formula & system & functional & mean bond length from Mn to F [Å] & mean bond length from Mn to water [Å] & number of hydrogen bonds donated to the outer waters & number of hydrogen bonds accepted from the outer waters \\
\hline
aqueous [MnF3(H2O)3] & octahedral, quintet & B3LYP-D4/C-PCM with 12 explicit outer waters & 1.853 & 2.181 & 5 & 5 \\